PBEsol gives substitutional Mn on the Co site in PtCoRuTa (Pmmm) (1 out of 8) a substitution energy of 0.25 eV.
SevenNet-l3i5 (machine-learned potential) predicts that Pd substituting for Ir in YIrAl4Si2 (P4/mmm) (1 in 4) has a substitution energy of 0.77 eV.
LDA predicts that substitutional Hf on the Ti site in Al$_5$RuTi (P4/mmm) (1 out of 4) (remark: doubtful: it includes the strain energy of another functional's geometry) has a substitution energy of -0.13 eV.
optPBE-vdW gives Ni substituting for Cu in Au4CuSn3 (P-6m2) (1 in 4) (remark: doubtful: it includes the strain energy of another functional's geometry) a substitution energy of 0.57 eV.